Computed values

With r2SCAN+U, we obtain for tetragonal Fe2Ba2CsF11 (space group I4/mmm, no. 139) a mean Bader effective charge Q_B of Cs of 0.95 e, a mean Bader effective charge Q_B of Ba of 1.75 e, a mean Bader effective charge Q_B of Fe of 2.12 e and a mean Bader effective charge Q_B of F of -0.79 e.